Simulation summary

At the r²SCAN+rVV10 level, Cs₂AgSbBr₆ double perovskite shows a maximum eigenvalue of the hole effective-mass tensor of 0.36 m₀, an energy separation to the next band at the valence band maximum of 1.18 eV, a minimum CB to CB+1 separation ΔE_min around the CBM of 2.17 eV and a minimum splitting between the top two valence bands near the VBM of 1.08 eV.

According to r²SCAN, CuInGeSe₄ (I-4, no. 82) has a maximum eigenvalue of the hole effective-mass tensor of 0.88 m₀, an energy separation to the next band at the valence band maximum of 0.07 eV, a minimum CB to CB+1 separation ΔE_min around the CBM of 1.15 eV, a minimum splitting between the top two valence bands near the VBM of 0.00 eV, an abs(Ec↑ − Ec↓) of 0.00 eV and an absolute VBM offset between spin channels of 0.00 eV.